Relaxed structures from a DFT study of interstitial F at the perfect 60° dislocation in Si (Fd-3m)

They can include metastable forms and reference structures, such as a clean host or a free molecule. Learned potentials proposed many of the starting structures, and made any amorphous part.

The defect in the dipole's cell (FSi576, net moment 1 μB), relaxed in r2SCAN:
577
Lattice="18.2425 -18.9558 -1.0481 21.6862 18.9558 0.6063 0 0 15.3992" pbc="T T T"
Si 23.811 -0.401 -0.202
Si 25.951 0.441 -0.239
Si 17.628 -2.763 -0.062
Si 19.82 -16.2 0.013
Si 22.106 -15.401 0.025
Si 22.261 -5.925 0.047
Si 15.479 -3.599 0.008
Si 22.109 -3.558 -0.038
Si 24.317 -2.735 -0.02
Si 15.448 -15.441 0.082
Si 15.622 -13.09 0.144
Si 22.272 -13.033 0.074
Si 17.831 -12.255 0.095
Si 24.546 -12.27 0.113
Si 17.886 -9.895 0.11
Si 24.593 -9.876 0.108
Si 20.098 -9.087 0.084
Si 13.5 -6.836 0.149
Si 20.049 -6.723 0.051
Si 26.841 -6.651 0.119
Si 15.641 -5.953 0.089
Si 29.085 -3.317 0.132
Si 11.301 -3.179 0.145
Si 13.539 -9.155 0.18
Si 26.849 -9.076 0.166
Si 29.092 -5.765 0.182
Si 11.341 -9.889 0.349
Si 10.894 -0.931 0.333
Si 31.515 -2.66 0.357
Si 9.129 -6.142 0.485
Si 38.802 -0.427 0.513
Si 32.086 -0.339 0.536
Si 6.915 -6.784 0.607
Si 9.146 -3.856 0.591
Si 34.408 0.395 0.573
Si 4.992 -2.746 0.759
Si 34.904 2.723 0.753
Si 28.979 0.964 0.905
Si 30.781 3.818 0.899
Si 33.024 6.76 0.888
Si 5.436 -0.41 0.972
Si 7.711 0.311 1.041
Si 1.149 0.413 0.974
Si 30.814 6.107 1.009
Si 8.4 2.62 1.135
Si 28.598 9.866 1.144
Si 28.61 3.174 1.301
Si 10.842 3.29 1.341
Si 10.841 5.744 1.296
Si 26.439 6.818 1.334
Si 13.088 9.061 1.313
Si 26.398 9.136 1.308
Si 17.677 5.911 1.429
Si 24.297 5.935 1.388
Si 13.094 6.635 1.358
Si 19.889 6.708 1.427
Si 19.838 9.072 1.399
Si 15.344 9.86 1.373
Si 22.049 9.877 1.375
Si 22.098 12.237 1.397
Si 15.392 12.255 1.372
Si 17.667 13.018 1.414
Si 24.303 13.069 1.35
Si 24.459 15.42 1.421
Si 15.623 2.725 1.492
Si 22.311 2.747 1.532
Si 17.831 3.545 1.51
Si 24.463 3.581 1.46
Si 17.835 15.387 1.464
Si 20.121 16.186 1.477
Si 13.977 -0.458 1.674
Si 20.541 -0.413 1.719
Si 27.196 -0.277 1.688
Si 16.115 0.387 1.66
Si 22.719 0.405 1.722
Si 18.754 -15.398 1.949
Si 18.758 -3.57 1.879
Si 25.555 -3.487 1.937
Si 14.378 -2.809 1.927
Si 20.942 -2.761 1.865
Si 16.517 -16.238 1.973
Si 18.928 -13.038 2.006
Si 21.167 -12.236 1.999
Si 21.221 -9.868 2.008
Si 16.788 -9.106 2.04
Si 23.459 -9.077 2.023
Si 16.736 -6.75 2.014
Si 23.425 -6.696 1.984
Si 18.921 -5.931 1.968
Si 25.659 -5.875 2.02
Si 12.366 -3.908 2.049
Si 27.796 -2.59 1.99
Si 14.554 -12.282 2.077
Si 14.602 -9.94 2.101
Si 27.975 -9.919 2.11
Si 30.231 -6.617 2.134
Si 12.436 -6.191 2.126
Si 32.523 -5.884 2.246
Si 10.237 -9.165 2.31
Si 32.648 -3.499 2.286
Si 34.995 -2.764 2.349
Si 10.231 -6.865 2.37
Si 35.516 -0.434 2.438
Si 30.951 0.624 2.437
Si 37.78 0.379 2.452
Si 5.866 -5.963 2.555
Si 8.127 -2.95 2.55
Si 5.94 -3.636 2.652
Si 33.881 3.566 2.697
Si 10.848 -0.899 2.778
Si 31.655 2.877 2.807
Si 34.03 5.909 2.789
Si 2.19 -0.396 2.902
Si 4.479 0.406 2.94
Si 8.57 -0.669 2.962
Si 4.952 2.744 2.998
Si 29.718 6.822 2.978
Si 29.699 9.126 3.038
Si 7.299 3.466 3.062
Si 7.42 5.858 3.094
Si 27.555 6.036 3.234
Si 9.709 6.6 3.197
Si 11.964 9.905 3.219
Si 25.309 9.937 3.225
Si 12.149 2.624 3.321
Si 14.286 5.877 3.304
Si 16.521 6.691 3.342
Si 23.192 6.726 3.312
Si 16.483 9.071 3.308
Si 23.138 9.081 3.292
Si 18.722 9.858 3.324
Si 18.775 12.227 3.337
Si 25.345 12.263 3.261
Si 21.015 13.028 3.332
F 29.687 0.054 3.4
Si 25.558 2.793 3.403
Si 14.396 3.494 3.381
Si 21.177 3.557 3.438
Si 27.65 3.707 3.359
Si 21.008 5.916 3.358
Si 21.192 15.389 3.392
Si 23.435 16.222 3.374
Si 12.691 0.305 3.502
Si 18.994 2.747 3.455
Si 17.223 -0.424 3.626
Si 19.387 0.4 3.615
Si 26.12 0.49 3.64
Si 23.946 -0.385 3.663
Si 22.116 -3.55 3.81
Si 17.637 -2.767 3.794
Si 24.332 -2.734 3.83
Si 19.819 -16.195 3.864
Si 15.472 -15.423 3.907
Si 22.102 -15.393 3.874
Si 22.272 -13.026 3.922
Si 17.843 -12.248 3.94
Si 20.103 -9.082 3.931
Si 20.054 -6.717 3.897
Si 15.642 -5.957 3.944
Si 22.267 -5.918 3.895
Si 15.49 -3.602 3.852
Si 11.222 -2.999 3.858
Si 15.634 -13.073 3.979
Si 24.546 -12.263 3.959
Si 17.891 -9.889 3.958
Si 24.596 -9.869 3.956
Si 26.853 -9.067 4.014
Si 26.849 -6.639 3.967
Si 29.101 -5.742 4.028
Si 29.11 -3.284 3.973
Si 13.543 -9.184 4.058
Si 13.514 -6.873 4.052
Si 11.338 -9.905 4.203
Si 31.555 -2.611 4.196
Si 9.138 -6.097 4.322
Si 32.258 -0.286 4.251
Si 6.924 -6.757 4.447
Si 9.137 -3.798 4.415
Si 38.807 -0.431 4.372
Si 34.527 0.407 4.376
Si 5.017 -2.746 4.624
Si 34.937 2.743 4.575
Si 33.011 6.742 4.746
Si 1.134 0.419 4.821
Si 30.783 3.798 4.801
Si 5.537 -0.422 4.862
Si 30.797 6.094 4.876
Si 7.881 0.29 4.978
Si 8.433 2.627 4.996
Si 28.601 9.889 4.986
Si 10.848 5.749 5.15
Si 26.428 6.854 5.122
Si 26.396 9.166 5.124
Si 10.857 3.299 5.2
Si 24.298 5.941 5.232
Si 13.098 6.637 5.209
Si 13.09 9.063 5.164
Si 15.346 9.859 5.226
Si 22.049 9.877 5.225
Si 22.099 12.238 5.248
Si 15.395 12.252 5.227
Si 24.308 13.067 5.21
Si 15.611 2.725 5.339
Si 28.709 2.973 5.328
Si 24.449 3.586 5.317
Si 17.674 5.907 5.28
Si 19.887 6.706 5.279
Si 19.837 9.071 5.25
Si 17.668 13.015 5.265
Si 17.84 15.38 5.317
Si 24.474 15.421 5.284
Si 20.121 16.184 5.328
Si 22.302 2.752 5.375
Si 17.827 3.54 5.359
Si 13.844 -0.503 5.496
Si 20.558 -0.413 5.546
Si 16.01 0.376 5.493
Si 22.725 0.41 5.531
Si 18.764 -3.57 5.731
Si 20.947 -2.76 5.714
Si 27.267 -0.306 5.652
Si 16.508 -16.231 5.821
Si 18.75 -15.4 5.801
Si 23.421 -6.701 5.834
Si 18.932 -5.929 5.818
Si 12.294 -3.739 5.811
Si 25.552 -3.501 5.787
Si 14.38 -2.812 5.764
Si 27.8 -2.626 5.844
Si 18.925 -13.04 5.857
Si 14.595 -12.274 5.929
Si 21.166 -12.239 5.851
Si 21.218 -9.87 5.858
Si 16.802 -9.095 5.891
Si 23.458 -9.081 5.873
Si 16.749 -6.74 5.864
Si 12.388 -6.064 5.941
Si 25.656 -5.884 5.871
Si 14.631 -9.949 5.96
Si 27.977 -9.913 5.959
Si 30.233 -6.607 5.98
Si 32.523 -5.869 6.093
Si 32.656 -3.475 6.132
Si 10.24 -9.145 6.15
Si 10.222 -6.842 6.209
Si 35.003 -2.759 6.201
Si 31.419 0.647 6.225
Si 35.524 -0.431 6.301
Si 37.788 0.382 6.314
Si 5.883 -5.957 6.41
Si 8.187 -2.95 6.423
Si 29.129 0.868 6.391
Si 5.983 -3.627 6.516
Si 34.002 3.625 6.544
Si 31.819 2.932 6.648
Si 34.075 5.951 6.639
Si 2.17 -0.392 6.734
Si 4.44 0.418 6.75
Si 4.95 2.75 6.84
Si 29.703 6.855 6.824
Si 8.768 -0.725 6.92
Si 7.298 3.482 6.902
Si 7.419 5.869 6.939
Si 29.699 9.153 6.882
Si 9.709 6.608 7.045
Si 27.563 3.89 7.122
Si 27.499 6.173 7.052
Si 23.142 9.085 7.142
Si 11.965 9.912 7.068
Si 25.325 9.916 7.08
Si 25.362 12.252 7.114
Si 12.151 2.593 7.18
Si 25.553 2.792 7.246
Si 14.393 3.484 7.234
Si 14.283 5.869 7.156
Si 21.014 5.915 7.207
Si 16.517 6.686 7.193
Si 23.199 6.731 7.161
Si 16.481 9.066 7.158
Si 18.719 9.856 7.174
Si 18.772 12.224 7.188
Si 21.011 13.026 7.182
Si 21.185 15.386 7.242
Si 23.42 16.227 7.217
Si 18.995 2.747 7.304
Si 21.178 3.555 7.29
Si 17.221 -0.419 7.439
Si 12.752 0.279 7.425
Si 19.398 0.399 7.441
Si 23.828 -0.4 7.501
Si 25.968 0.444 7.476
Si 17.629 -2.761 7.636
Si 19.822 -16.199 7.717
Si 22.107 -15.4 7.727
Si 20.051 -6.721 7.75
Si 22.263 -5.924 7.746
Si 15.479 -3.597 7.706
Si 22.111 -3.558 7.66
Si 24.319 -2.737 7.675
Si 15.483 -15.431 7.774
Si 15.637 -13.08 7.841
Si 22.273 -13.032 7.774
Si 24.548 -12.268 7.812
Si 17.843 -12.249 7.793
Si 17.891 -9.89 7.809
Si 24.595 -9.873 7.808
Si 20.102 -9.084 7.783
Si 13.501 -6.832 7.847
Si 26.846 -6.644 7.818
Si 15.643 -5.95 7.788
Si 29.101 -3.298 7.83
Si 11.3 -3.178 7.843
Si 13.541 -9.15 7.878
Si 26.852 -9.071 7.865
Si 29.1 -5.753 7.881
Si 11.342 -9.88 8.046
Si 10.892 -0.93 8.032
Si 31.545 -2.625 8.052
Si 9.129 -6.141 8.184
Si 38.82 -0.429 8.236
Si 32.238 -0.315 8.17
Si 34.514 0.398 8.237
Si 6.914 -6.78 8.307
Si 9.146 -3.855 8.289
Si 34.951 2.735 8.439
Si 4.991 -2.746 8.46
Si 30.795 3.844 8.598
Si 33.025 6.771 8.585
Si 5.432 -0.41 8.674
Si 7.708 0.311 8.742
Si 1.16 0.412 8.687
Si 30.81 6.129 8.705
Si 29.057 0.911 8.838
Si 8.398 2.621 8.835
Si 28.596 9.872 8.844
Si 28.639 3.16 9.016
Si 10.841 3.291 9.041
Si 10.841 5.745 8.995
Si 26.43 6.831 9.021
Si 13.088 9.062 9.012
Si 26.394 9.146 9.001
Si 24.302 13.071 9.048
Si 17.677 5.911 9.129
Si 24.292 5.938 9.087
Si 13.094 6.635 9.057
Si 19.889 6.71 9.126
Si 19.837 9.073 9.099
Si 15.345 9.86 9.073
Si 22.048 9.879 9.074
Si 22.097 12.239 9.097
Si 15.394 12.255 9.074
Si 17.669 13.016 9.117
Si 24.457 15.422 9.122
Si 15.622 2.725 9.191
Si 22.302 2.748 9.231
Si 17.831 3.546 9.209
Si 24.449 3.584 9.162
Si 17.841 15.383 9.173
Si 20.126 16.186 9.183
Si 13.976 -0.457 9.372
Si 20.534 -0.415 9.413
Si 27.185 -0.292 9.426
Si 16.115 0.388 9.357
Si 22.707 0.405 9.413
Si 18.758 -3.569 9.577
Si 25.545 -3.496 9.635
Si 14.378 -2.807 9.626
Si 20.942 -2.761 9.562
Si 16.518 -16.238 9.68
Si 18.754 -15.399 9.653
Si 18.927 -13.039 9.708
Si 21.167 -12.237 9.7
Si 21.219 -9.869 9.708
Si 16.796 -9.098 9.739
Si 23.458 -9.08 9.722
Si 16.739 -6.744 9.713
Si 23.421 -6.699 9.683
Si 18.923 -5.929 9.667
Si 25.656 -5.881 9.719
Si 12.366 -3.906 9.748
Si 27.787 -2.605 9.688
Si 14.575 -12.262 9.773
Si 14.612 -9.925 9.799
Si 27.974 -9.92 9.809
Si 30.231 -6.619 9.831
Si 12.437 -6.189 9.825
Si 32.521 -5.881 9.944
Si 10.238 -9.161 10.009
Si 32.641 -3.494 9.983
Si 31.167 0.709 9.989
Si 10.231 -6.861 10.07
Si 34.989 -2.762 10.053
Si 8.128 -2.95 10.25
Si 35.505 -0.432 10.159
Si 37.773 0.379 10.168
Si 5.867 -5.962 10.256
Si 5.941 -3.636 10.352
Si 33.953 3.613 10.379
Si 10.848 -0.898 10.477
Si 31.749 2.937 10.467
Si 34.055 5.944 10.481
Si 2.19 -0.397 10.616
Si 4.478 0.406 10.647
Si 8.57 -0.668 10.661
Si 4.949 2.744 10.701
Si 29.716 6.832 10.677
Si 29.698 9.134 10.739
Si 7.297 3.466 10.763
Si 7.419 5.857 10.795
Si 27.541 6.07 10.924
Si 9.708 6.6 10.897
Si 11.963 9.903 10.918
Si 25.307 9.943 10.921
Si 12.149 2.624 11.021
Si 27.626 3.751 11.023
Si 14.286 5.877 11.003
Si 16.522 6.69 11.042
Si 23.189 6.731 11.011
Si 16.483 9.07 11.008
Si 23.136 9.085 10.992
Si 18.722 9.858 11.026
Si 18.775 12.227 11.041
Si 25.345 12.267 10.959
Si 21.015 13.028 11.035
Si 25.551 2.798 11.099
Si 14.396 3.494 11.081
Si 21.173 3.559 11.138
Si 21.006 5.917 11.057
Si 21.192 15.389 11.099
Si 23.435 16.221 11.079
Si 12.692 0.306 11.201
Si 18.991 2.747 11.156
Si 17.22 -0.424 11.325
Si 19.383 0.399 11.312
Si 26.069 0.482 11.338
Si 23.907 -0.393 11.358
Si 22.109 -3.555 11.509
Si 17.637 -2.767 11.492
Si 24.323 -2.739 11.528
Si 19.812 -16.197 11.571
Si 15.458 -15.435 11.611
Si 22.098 -15.395 11.578
Si 22.268 -13.029 11.624
Si 17.837 -12.254 11.641
Si 20.1 -9.086 11.631
Si 20.05 -6.721 11.596
Si 15.642 -5.956 11.643
Si 22.263 -5.923 11.594
Si 15.49 -3.602 11.551
Si 11.223 -2.998 11.558
Si 15.626 -13.081 11.679
Si 24.543 -12.266 11.66
Si 17.887 -9.893 11.658
Si 24.592 -9.874 11.656
Si 26.848 -9.075 11.714
Si 26.839 -6.65 11.667
Si 29.091 -5.763 11.726
Si 29.08 -3.313 11.67
Si 13.545 -9.182 11.758
Si 13.514 -6.872 11.752
Si 11.34 -9.902 11.902
Si 31.505 -2.643 11.89
Si 32.061 -0.309 11.931
Si 9.139 -6.097 12.023
Si 34.397 0.404 12.044
Si 6.926 -6.757 12.15
Si 9.138 -3.798 12.115
Si 38.785 -0.428 12.091
Si 5.019 -2.747 12.326
Si 34.915 2.73 12.273
Si 33.017 6.747 12.442
Si 1.121 0.419 12.532
Si 30.806 3.795 12.47
Si 5.542 -0.423 12.564
Si 30.804 6.09 12.566
Si 7.884 0.29 12.679
Si 8.434 2.627 12.696
Si 28.602 9.889 12.688
Si 10.848 5.748 12.849
Si 26.419 6.872 12.817
Si 26.392 9.179 12.823
Si 10.857 3.298 12.9
Si 24.295 5.947 12.931
Si 13.098 6.636 12.908
Si 13.089 9.061 12.863
Si 15.345 9.859 12.924
Si 22.049 9.877 12.926
Si 22.1 12.237 12.949
Si 15.392 12.252 12.925
Si 24.31 13.064 12.912
Si 15.611 2.724 13.039
Si 28.695 3.037 12.963
Si 24.447 3.593 13.014
Si 17.674 5.907 12.981
Si 19.887 6.705 12.98
Si 19.838 9.07 12.951
Si 17.665 13.017 12.967
Si 17.83 15.385 13.023
Si 24.477 15.418 12.986
Si 20.113 16.185 13.032
Si 22.3 2.754 13.074
Si 17.826 3.539 13.06
Si 13.844 -0.503 13.197
Si 20.545 -0.414 13.247
Si 16.011 0.376 13.194
Si 22.706 0.411 13.232
Si 27.203 -0.334 13.316
Si 18.762 -3.572 13.431
Si 20.944 -2.761 13.414
Si 16.485 -16.235 13.529
Si 18.734 -15.405 13.505
Si 23.415 -6.706 13.534
Si 18.93 -5.931 13.518
Si 12.294 -3.739 13.512
Si 25.537 -3.509 13.489
Si 14.38 -2.812 13.464
Si 27.783 -2.642 13.543
Si 18.917 -13.044 13.559
Si 14.586 -12.282 13.629
Si 21.159 -12.243 13.552
Si 21.214 -9.874 13.558
Si 16.798 -9.099 13.591
Si 23.453 -9.086 13.573
Si 16.746 -6.743 13.564
Si 12.389 -6.065 13.642
Si 25.65 -5.892 13.572
Si 14.626 -9.955 13.66
Si 27.974 -9.917 13.659
Si 30.227 -6.616 13.681
Si 32.516 -5.874 13.791
Si 32.631 -3.483 13.829
Si 10.242 -9.147 13.851
Si 10.223 -6.843 13.91
Si 34.973 -2.757 13.901
Si 31.327 0.632 13.945
Si 29.039 0.919 13.937
Si 35.405 -0.414 13.996
Si 37.714 0.385 14.013
Si 5.884 -5.958 14.111
Si 8.189 -2.95 14.124
Si 5.985 -3.628 14.216
Si 33.979 3.612 14.244
Si 31.791 2.914 14.338
Si 34.065 5.94 14.336
Si 2.173 -0.394 14.433
Si 4.442 0.418 14.449
Si 4.951 2.749 14.539
Si 29.71 6.843 14.521
Si 8.771 -0.726 14.62
Si 7.299 3.481 14.602
Si 7.418 5.867 14.639
Si 29.704 9.145 14.583
Si 27.495 6.194 14.745
Si 9.708 6.606 14.745
Si 27.56 3.917 14.791
Si 23.143 9.084 14.843
Si 11.963 9.906 14.767
Si 25.327 9.912 14.786
Si 25.364 12.249 14.817
Si 12.152 2.593 14.88
Si 25.558 2.793 14.934
Si 14.393 3.483 14.935
Si 14.283 5.869 14.856
Si 21.015 5.914 14.909
Si 16.517 6.686 14.892
Si 23.2 6.731 14.864
Si 16.481 9.066 14.857
Si 18.719 9.855 14.874
Si 18.772 12.223 14.887
Si 21.011 13.025 14.882
Si 21.185 15.385 14.941
Si 23.421 16.225 14.917
Si 18.996 2.746 15.005
Si 21.181 3.554 14.992
Si 17.221 -0.42 15.142
Si 12.754 0.279 15.125
Si 19.397 0.399 15.146
